{"formula": "tetragonal Ag6Al2La", "sg": "#123", "case": "aluminum-site germanium (GeAl), 1 in 8", "xc": "HSE06", "density of states N(E) averaged over approximately E_F ± 0.4 eV [states/eV per atom]": 0.357}
{"formula": "MnTa2F12", "sg": "P-1", "case": "sheet, 2 layers", "xc": "HSEsol", "max. atomic spin moment m_s [Bohr magnetons]": 4.448}
{"formula": "monoclinic HfS8TiZr2", "sg": "#3", "case": "2D form, 1 layer", "xc": "HSE06+D3", "ionisation energy [eV]": 6.9}
{"formula": "monoclinic AsLaP(0 0 1) surface", "sg": "#14", "case": "10.1 Å film", "xc": "HSEsol+SOC", "theoretical band gap E_g [eV]": 0.5}